cadmium metastannate (CdSnO3) (Pca21, #29) was studied in GGA-PBEsol, where its volume equals 12.4 Å³/atom.

Within AM05, InBN2 (R3m) (at 5 GPa) is found to have a volume of 10.3 Å³/atom.